Compound, Space group, Functional, Remark, Basal-plane electron mobility at 300 K [cm²/Vs], Mean μe in the strained plane at 300 K [cm²/Vs], Directionally averaged hole mobility at 300 K [cm²/Vs], c-axis hole mobility at 300 K [cm²/Vs], "μh,⊥ (⊥ to strained plane, T = 300 K) [cm²/Vs]"
Al2PAs, P-4m2, PBEsol on HSE06 bands + SOC, doubtful, 530.1, 530.1, 149.0, 134.0, 134.0